Q: What does DFT-r2SCAN give for the (100) surface of NbVO5 [P4/nmm] (6.8 Å film)?
A: The ionization energy is 8.0 eV.

Q: What does DFT-r2SCAN give for a neutral vacant Pd site (Va_{Pd}) (next to 12 Pd) in Pd-Cu compound Pd₇Cu [Fm-3m] (periodic cell with 32 atoms)?
A: The mean outward shift of the defect site's first shell of neighbours is -0.049 Å and the largest shift of a host atom is 0.049 Å.

Q: What does DFT (LDA) give for Ta substituting for Sr in Sr2AlNbO6 [Fm-3m] (1 in 8)?
A: The net spin moment of the cell is 0.998 μB and the largest spin moment on one atom is 0.477 μB.

Task: estimate the DFT-HSE06 result for Ce substituting for Sr (Ce_{Sr}) in strontium tin oxide [Imma] (25% Ce substitution) (remark: doubtful: the moment doesn't fit the electron count, so bands are partly filled on this k-mesh).
Answer: computed widest gap near the Fermi level 1.667 eV, computed gap between filled and empty levels 0.000 eV, net spin moment of the cell 1 μB and largest spin moment on one atom 0.943 μB
In the lab, SrSnO3 (Pnma) shows an optical gap of 3.88 eV (298 K, direct allowed transition, undoped, UV-visible absorption).

Task: estimate the DFT-PBEsol result for N substituting for S (N_{S}) in CrSnS₂ (chromium tin sulfide) [P-1] (on 1 of 16 sublattice sites).
Answer: substitution energy 0.7 eV

Q: What does DFT-PBEsol give for a (10-11) film of V7Co6 (about 8 Å thick) (remark: doubtful: the cells may be in different spin or electronic states, so their differences needn't come from the stated change)?
A: The work function is 4.5 eV.

Task: estimate the N12 result for the (001) surface of CeRuSn [C2/m] (14.4 Å film).
Answer: density of states within about 0.2 eV of the Fermi level 1.679 states/eV per atom

Q: What does DFT-HSE06 give for Rb₂SnBr₂Cl₄ [I4/mmm]?
A: The energy of mixing from Rb2SnBr6 and Rb2SnCl6 in the Fm-3m structure is 3.731 meV/atom.